formula	space group	case	method	result
B4 zinc(II) oxide	-	-0.8% biaxial strain in the (10-10) plane	DFT (LDA)	energy relative to the unstrained cell 0.968 meV/atom; mean in-plane stress, positive in tension -1.612 GPa
SrCa$_{4}$CdSe$_{6}$	C2/m, no. 12	-1.2% biaxial strain in the (010) plane	r2SCAN+SOC	energy relative to the unstrained cell 2.510 meV/atom; mean in-plane stress, positive in tension -1.288 GPa
Sr2CaPbTe4	P2/m	+1.5% uniaxial strain along [001]	MACE-MPA-0 (machine-learned potential)	energy relative to the unstrained cell 1.232 meV/atom; uniaxial stress, positive in tension 0.739 GPa
magnesium aluminum oxide spinel	Fd-3m, no. 227	+1.2% uniaxial strain along [111]	r2SCAN+D3(BJ)	energy relative to the unstrained cell 1.552 meV/atom; uniaxial stress, positive in tension 4.440 GPa
AgTeO	P1, no. 1	-3% biaxial strain in the (001) plane, other dimensions held	PET-OMAD-S (machine-learned potential)	energy relative to the unstrained cell 11.10 meV/atom; mean in-plane stress, positive in tension -3.294 GPa
Sr$_{3}$CaO$_{4}$	Pm-3m, no. 221	+0.5% uniaxial strain along [001]	DFT (PBEsol)	energy relative to the unstrained cell 0.164 meV/atom; uniaxial stress, positive in tension 0.838 GPa
1T-hafnium disulphide	P-3m1, no. 164	+1.5% uniaxial strain along [11-20], other dimensions held	rev-vdW-DF2	energy relative to the unstrained cell 2.061 meV/atom; uniaxial stress, positive in tension 2.049 GPa
Ga$_{4}$Se$_{3}$S$_{5}$	P1, no. 1	+2.4% biaxial strain in the (001) plane	DFT (PBEsol)	energy relative to the unstrained cell 4.077 meV/atom; mean in-plane stress, positive in tension 1.192 GPa